DFT results

Crystal & Case & Theory & Remark & Quadrupole coupling constant C_Q of ¹¹⁵In [MHz] \\
\hline
low-density amorphous InGaZnO4 (5.53 g/cm³) & In atom (bonded to 5 O; 3.47 Å from the defect) at interstitial H (charge +1; as a hydroxyl; nearest metals Ga at 2.4 Å, In at 2.7 Å, Ga at 2.8 Å, Zn at 2.9 Å and In at 3.5 Å) & HSE06 on r²SCAN geometries & such values missed their lab check, which had only other elements; a learned potential made the glass & -274 \\